The (100) surface of Pb2SnSe3 (I4/mmm) (4.3 Å film) was studied in r²SCAN, where its mean distance to the nearest neighbour equals 2.822 Å, its distance between the film's outermost nuclei equals 1.902 Å and its shortest distance between two atoms equals 2.790 Å.
The (100) surface plane of AgKS4Sb2 (C2, #5) (thickness t = 10.2 Å) was studied in r²SCAN, where its mean distance to the nearest neighbour equals 2.531 Å, its distance between the film's outermost nuclei equals 10.12 Å and its shortest distance between two atoms equals 2.414 Å.
Within GGA-PBEsol, the (001) surface plane of Ga (Cmce, #64) (thickness t = 6.7 Å) is found to have a mean distance to the nearest neighbour of 2.694 Å, a distance between the film's outermost nuclei of 4.584 Å and a shortest distance between two atoms of 2.663 Å.
Within GGA-PBEsol, the (100) surface plane of GeO4Si (P-42_1m, #113) (thickness t = 6.5 Å) is found to have a mean distance to the nearest neighbour of 1.765 Å, a distance between the film's outermost nuclei of 6.216 Å and a shortest distance between two atoms of 1.707 Å.
Within r²SCAN, the (001) surface plane of S-phase Al2CuMg (thickness t = 14.1 Å) is found to have a mean distance to the nearest neighbour of 2.526 Å, a distance between the film's outermost nuclei of 13.27 Å and a shortest distance between two atoms of 2.467 Å.
A sheet of α-SeSn (Pnma, #62) (2 monolayers) was studied in rev-vdW-DF2, where its mean distance to the nearest neighbour equals 2.744 Å, its height between the outermost atoms equals 8.729 Å and its mean spacing of the layers equals 5.816 Å.
Within PBE+D3(BJ), a sheet of InSe (R3m) (2 layers) is found to have a mean distance to the nearest neighbour of 2.656 Å, a height between the outermost atoms of 13.70 Å and a mean spacing of the layers of 8.326 Å.
The (11-20) surface of Al4PAs2Sb (R3m) (8.1 Å film) was studied in GGA-PBEsol, where its mean distance to the nearest neighbour equals 2.434 Å, its distance between the film's outermost nuclei equals 7.333 Å and its shortest distance between two atoms equals 2.327 Å.